formula & symmetry & method & result \\
\hline
FePtMn2Ni4 & Amm2, no. 38 & SevenNet-0 (machine-learned potential) & enthalpy of formation -0.07 eV atom⁻¹ \\
Ti2CrCo & P4/mmm, no. 123 & HSEsol & calculated bandgap 0.00 eV \\